crystal	space group	case	functional	result
HgTiSe₂	P3̄m1	(0001) surface plane	r2SCAN+rVV10	specific surface energy 0.21 J m⁻²
Fr₂Cs₂Se	R3̄m	-	linear response in r2SCAN	EPC constant λ calculated with r2SCAN 0.28
trirutile zinc antimonate	-	temperature: 300	Boltzmann equation in PET-MAD, on a structure that the potential relaxed and DFT didn't	relative weight of the Wigner coherence term in κ_lat at 300 K (BTE with an ML interatomic potential) 2.08 %; relative weight of the four-phonon channel in the scattering of phonons that carry heat, from MLIP-based Boltzmann transport at 300 K 6.4 %; MLIP-BTE mean free path Λ50 at 50% thermal conductivity accumulation at 300 K 51.7 nm; κph(300 K) along a from Boltzmann transport with a machine-learned force field 18.02 W/m·K; BTE-calculated LTC along the b axis at 300 K using a machine-learning force field (MLFF) 18.02 W/m·K; MLIP-based BTE lattice thermal conductivity along c at 300 K 17.86 W/m·K
BaNiO3	P63/mmc	temperature: 300	Boltzmann equation in PET-MAD, on a structure that the potential relaxed and DFT didn't	relative weight of the Wigner coherence term in κ_lat at 300 K (BTE with an ML interatomic potential) 0.76 %; relative weight of the four-phonon channel in the scattering of phonons that carry heat, from MLIP-based Boltzmann transport at 300 K 11.1 %; MLIP-BTE mean free path Λ50 at 50% thermal conductivity accumulation at 300 K 26.8 nm; κph(300 K) along a from Boltzmann transport with a machine-learned force field 3.14 W/m·K; BTE-calculated LTC along the b axis at 300 K using a machine-learning force field (MLFF) 3.14 W/m·K; MLIP-based BTE lattice thermal conductivity along c at 300 K 45.36 W/m·K
CaFe2O4-type BaLa₂O₄	-	-	r2SCAN meta-GGA	bulk modulus B0 88 GPa
Ga₂BP₃N₈	R3	-	r2SCAN meta-GGA	bulk modulus B0 242 GPa
KSr3Ta4O12	P4/mmm	-	r2SCAN, from the optical spectrum	free-carrier plasma frequency ωp 4.51 eV
LiSr₆Mg₂₃	Fm3̄m	-	r2SCAN meta-GGA	magnetization M 0.00 μB/atom